According to DFT-HSE06, BaRuGe (P4/nmm) has a calculated monolayer band gap of 0.29 eV. At the DD-RSH-CAM level, a N dopant on a Se site in AlMgYSe4 (Imma) (site 8h at 0 0.01 0.75) (remark: further charges may be stable) shows a (0/1-) acceptor level above the valence band of 0.41 eV and a (0/1-) acceptor level below the conduction band of 1.35 eV. At the r2SCAN with HSE06 band edges level, interstitial N in β-TaON (P21/c) (in the growth that favours it most) (remark: further charges may be stable) shows a formation energy with the Fermi level at midgap of 5.11 eV. At the r2SCAN with HSE06 band edges level, an As dopant on a P site in SnCu4P10 (R3m) (site 9b at 0.17 0.83 0.33, in the growth that favours it most) shows a formation energy E_f of the defect with charge 0 for a Fermi level at the top of the valence band of 0.05 eV. According to DFT-r2SCAN, a CsCl-type CdSc(1 1 0) slab (CdSc-terminated, with CdSc beneath) has a directionally averaged tensile surface stress of 1.0 N/m. According to DFT-r2SCAN, O on C's site next to interstitial H in 4H-SiC (P63mc) has a binding energy (O_C^•• + H_i^• → (O_C–H_i)^•••, energy released on pairing) of -0.82 eV, a binding energy (O_C^•• + H_i′ → (O_C–H_i)^•, energy released on pairing) of 1.95 eV and a binding energy (O_C^× + H_i′ → (O_C–H_i)′, energy released on pairing) of 0.56 eV. At the r2SCAN with HSE06 band edges level, a Eu dopant on a Zn site in AlGaZnO4 (Imma) (in the growth that favours it most) shows a formation energy E_f of the defect with charge +1 for a Fermi level at the top of the valence band of -1.35 eV and a formation energy E_f of the defect with charge 0 for a Fermi level at the top of the valence band of 2.30 eV. At the DFT-r2SCAN level, Ge at infinite dilution in hexagonal Pd2Si (remark: it replaces Si) shows a solution energy E_sol at solute saturation of 0.03 eV and a volume change of the host lattice of 2.9 Å³ per solute atom. According to r2SCAN+rVV10, an ordered Ba0.25Sr0.25Ca0.5Se(3 1 -1) slab (P2/m) (BaSrCa2Se4-terminated, with BaSrCa2Se4 beneath) has a calculated surface gap of 1.79 eV. According to DFT-r2SCAN, the Ag-P pair (Ag_Cd–P_Te) in sphalerite-type CdTe (remark: a lower state of Ag_Cd–P_Te(+1) may be missing) has a metastable (2+/1+) double donor level above the valence band of -0.11 eV. At the r2SCAN with HSE06 band edges level, an Al dopant on a Hf site in m-HfO2 shows a no. of unpaired electrons for defect charge +1 of 0.00, a no. of unpaired electrons for defect charge 0 of 1 and a no. of unpaired electrons for defect charge -1 of 0.00. According to DFT-r2SCAN, a ScY3Ca3S8(0001) slab (R-3m) (terminated by a half-occupied layer of Ca, with S beneath) has a γ_surf of 0.9 J m⁻².